Calculated properties

- underdense amorphous InGaZnO4 of density 5.24 g/cm³, O atom (neighbours Ga at 1.85 Å (which has 4 O), Ga at 1.99 Å (5 O), In at 2.23 Å (6 O), In at 2.47 Å (5 O); 3.33 Å from the defect) at an O vacancy (charge +2; the missing O was bonded to 2 Ga and 1 Zn; nearest metals Zn at 2.3 Å, Ga at 2.5 Å, Ga at 2.7 Å, In at 3.3 Å and Ga at 3.8 Å), 1 eV broadening, energy scale calibrated to ZnO's measured peak: r2SCAN with half a core hole (remark: not checked against measurements; a learned potential made the glass; includes a lasting rearrangement of the glass) O K-edge absorption cross section at the 1st of 3 peaks 0.95 Mb, maximum cross-section σ_max of O K-edge absorption peak 2 of 3 1.01 Mb, σ_abs at the 3rd of 3 O K-edge peaks 0.97 Mb
- wurtzite AlN (P63mc), B on Al's site next to S on N's site, charge +1, atom: B with 3 N at 1.60 Å and 1 S at 2.06 Å, part of the defect: HSE06 ΔSCF on r2SCAN geometries (remark: such values missed their lab check, which had only other elements) B 1s XPS chemical shift vs. B on the Al site (q = 0) 0.53 eV
- fluorite CaF2, point defect V_F, net spin 1 μB at charge 0 and 0 μB at charge -1: hybrid DFT (HSE06) configuration-coordinate difference ΔQ between the q = 0 and q = -1 equilibrium geometries 2.12 amu^½ Å, maximum ionic displacement between the 0 and -1 charge states 0.13 angstrom
- gas-phase dissociative ionization e⁻ + Y(NH2)(NMe2)2 → Y(NMe2)2⁺ + NH2 + 2 e⁻: CCSD(T)//ωB97X-D3(BJ) (remark: not checked against measurements) thermodynamic threshold (T = 0 K) 9.37 eV
- reaction 1/2 [ScI3]2(g) + 7/2 Si2Cl6(g) → ScSi(s) + 3 SiCl4(g) + 3 SiCl3I(g): CCSD(T) with measured sublimation enthalpies and rev-vdW-DF2's formation energy of the solid reaction enthalpy ΔH at T = 298 K 0.91 eV
- gaseous Os(C17H29)(CO)2H (C17H29 has SMILES CC(C)c1c[c-](C(C)C)c(C(C)C)c1C(C)C), from the crystal with space group C2/c, 4 formula units per primitive cell, hypothetical packing copied from the Ru analogue, an ordered model of a disordered crystal: rev-vdW-DF2 dipole moment magnitude 5.65 D, smallest harmonic vibrational wavenumber ν̃_min 29 cm-1, average Os–C bond length 2.175 angstrom
- CH3 adsorbed on Si-terminated NbSi2(10-12) precovered with 9.1 Cl per nm², 1.53 nm² cell: rev-vdW-DF2 (remark: this method missed its lab check on clean surfaces; the surface itself rearranges; the layer rearranges into a higher form than its reference, and a lower one may exist; the layer has a lower arrangement that the search missed; the search may have missed a lower arrangement of the layer; may include a further rebuilding of the surface) energy of adsorption (negative = exothermic) -2.11 eV, coverage-induced change in adsorption energy from the clean surface (positive if weaker) 0.44 eV
- •Si≡O3 defect near the interface of SiO2 on Si-strained Si0.5Ge0.5(001), 3.6 Å into the amorphous SiO2 from interface 2, total charge 0, reaction: Si-H + HF → Si-F + H2: hybrid DFT (HSE06) (remark: one path at one site in one model; not checked against measurements) reverse barrier 2.68 eV
- Ru (P63/mmc), randomly placed Sn atoms on Ru sites, 6.2 per 100 lattice sites, atoms at rest, averaged over directions: PBEsol + Kubo-Greenwood residual resistivity ρ_0 53.5 μΩ cm, ρ_res/c (c = defect concentration) 8.6 μΩ cm per % of sites
- Ge(001) 2×1 surface without co-adsorbates, reaction F* + H* → HF(g) (recombinative desorption) at neighbouring atoms of two dimers in one row (Ge-F and Sn-H), 2.56 nm² cell: r2SCAN+rVV10 d(F–H) at the TS (bond formed) 1.33 angstrom, transition-state interatomic distance of the Sn–H bond broken in the reaction 1.93 angstrom, transition-state interatomic distance of the Ge–F bond broken in the reaction 1.97 angstrom, lower bound on ν_imag at the transition state 1065 cm-1
- amorphous In-Zn-O with In:Zn = 1:3, Zn atom (bonded to 4 O; 3.49 Å from the defect) at an O vacancy (charge +2; the missing O was bonded to 1 In and 3 Zn; nearest metals Zn at 2.2 Å, Zn at 2.2 Å, In at 2.6 Å, Zn at 2.6 Å and Zn at 3.5 Å): LAK on r2SCAN geometries (remark: such values missed their lab check; a learned potential made the glass; the sign means little, as η is near 1) ⁶⁷Zn quadrupolar coupling constant C_Q -22.7 MHz
- Mg_Ru substitutional defect at the coincidence-site interface of RuAl(110) and TiN(111) with Ti termination of TiN, one solute atom per 1.64 nm², matched at 13:21 surface cells, rotated by 11.3°, TiN strained by 1.7% and -1.2%: DFT (r2SCAN) (remark: this method missed its lab check; an idealized interface, with no sites tried inside the TiN; the conductor would break within itself first) solute-induced change in the work of separation per solute atom in the Rice-Wang model, solute on the RuAl side after fracture (negative = embrittling) -1.52 eV, segregation-induced change in W_sep per unit area (solute staying on the RuAl fracture surface) -0.15 J/m2